Simulation summary

Compound  Case  Theory  Remark  Result
HfO2(-111) (monoclinic, hydroxylated, 2.3 terminal OH nm⁻² + 2.3 bridging OH nm⁻²)  surface O atom (bonded to 2 H and Hf; donating an H bond to O; 0.1 Å above the adsorbate-free surface's top heavy atom) beside intact adsorbed HfBr4, surface coverage 0.76 nm⁻²  PBEsol ΔSCF on r²SCAN+rVV10 geometries  its lab check passed, but had no case like this; at best metastable, as a reacted form is lower; a bond of the surface opens  EB(O 1s) (adsorbate-free surface E_vac = 0, calibrated to one experimental line) 538.72 eV; XPS chemical shift of O 1s from the substrate component 3.37 eV
(101) surface of α-cristobalite SiO2 with a single-silanol density of 4.9 nm⁻²  surface O atom (bonded to Si, and to Hf of the adsorbate; 0.2 Å below the adsorbate-free surface's top heavy atom) beside the adsorbed product of the step O-H* + HfCp(NMe2)3 → O-Hf(C5H5)(NMe2)2* + HNMe2, surface coverage 0.61 nm⁻²  r²SCAN ΔSCF on r²SCAN+rVV10 geometries  its lab check passed, but had no case like this; the product may have lower forms  EB(O 1s) (adsorbate-free surface E_vac = 0, calibrated to one experimental line) 536.53 eV; XPS chemical shift of O 1s from the substrate component -1.44 eV; O 1s initial-state shift vs. the substrate line -0.71 eV; core-hole screening contribution to the O 1s BE shift relative to the substrate signal -0.73 eV
hydroxylated α-Al2O3(0001), with 15.3 bridging OH per nm²  surface O atom (bonded to 2 H and 2 Al; donating an H bond to Br, donating 2 H bonds to O; level with the adsorbate-free surface's top heavy atom) beside reacted HBr (split into Br (with no bond to the surface) and H (on O)), coverage 0.73 per nm²  PBEsol ΔSCF on r²SCAN+rVV10 geometries  its lab check passed, but had no case like this; other products may be lower  EB(O 1s) (adsorbate-free surface E_vac = 0, calibrated to one experimental line) 537.35 eV; XPS chemical shift of O 1s from the substrate component 3.01 eV